## gaseous NbO2, name: niobium dioxide
ωB97M-V without VV10//ωB97X-D3(BJ) results
dipole moment μ: 5.60 D

## wurtzite Al0.67Sc0.33N with La on 16.7% of the cation sites, (0001) film at +3% biaxial strain, one quasi-random Al24Sc16La8N48 cell
LDA results
remark: not checked against measurements
cell length a: 3.493 angstrom
lattice constant c: 4.878 angstrom